the reactant complex of the gas-phase addition Mo((CH3)3CN)2Cl2 + NH3 → Mo((CH3)3CNH)((CH3)3CN)(NH2)Cl2, singlet
functional: ωB97X-D3(BJ)
length of the H–N bond that is cleaved in the reaction: 1.02 Å
MBO of the H–N bond that breaks in the reaction: 0.96
Mo-N internuclear distance for the bond formed in going from reactants to products: 2.33 Å
Mo-N Mayer bond order (bond formed by the reaction): 0.41
H-N internuclear distance for the bond formed in going from reactants to products: 3.21 Å
H-N Mayer bond order (bond formed by the reaction): 0.00

reactant complex of the gas-phase reaction Mo(N(CH3)2)4 + Si(OH)(NH2)3 → Mo(OSi(NH2)3)(N(CH3)2)3 + HN(CH3)2, singlet; second reactant: a molecular model of a silanol on nitride; surface modeled: silicon nitride
functional: ωB97X-D3(BJ)
remark: spin-contaminated
H-N internuclear distance for the bond formed in going from reactants to products: 1.84 Å
H-N Mayer bond order (bond formed by the reaction): 0.07

the transition state of the gas-phase addition MoOCl3 + N2H4 → Mo(NH2NH)(OH)Cl3, doublet path
functional: ωB97X-D3(BJ)
interatomic distance R(H-N) of the cleaving bond: 1.25 Å
H–N Mayer BO (bond being broken): 0.46
length of the developing molybdenum–nitrogen bond: 2.16 Å
Mayer bond order of the developing molybdenum–nitrogen bond: 1.18
length of the developing hydrogen–oxygen bond: 1.26 Å
Mayer bond order of the developing hydrogen–oxygen bond: 0.45

gas-phase formation of Rh(NH2)4F2 and HF from Rh(NH2)3F3 and NH3 by protonolysis
functional: ωB97X-D3(BJ)
separation between the H and N atoms of the second reactant's reacting bond: 1.01 Å
Mayer bond index for the H-N bond that reacts in the second reactant: 1.00